Computed values

Calculations on the band of the antisymmetric C-H stretch of CH3 bonded to N (the 3rd highest in wavenumber of 3 such; one mode per cell) at the reacting site before the step O-H* + (O)2Hf(NEtMe)2* → (O)3Hf(NEtMe)* + HNEtMe (earlier: Hf(NEtMe)4 binds at O-H and loses NEtMe as HNEtMe, then the grafted group loses NEtMe as HNEtMe to another O-H) on amorphous SiO2 with 4.1 OH per nm² (1.5 nm² cell) with rev-vdW-DF2 (remark: not checked against measurements; one small patch, and a learned potential made the glass) yield an IR intensity per cell from the dynamic dipole normal to the surface of 2.4 km/mol.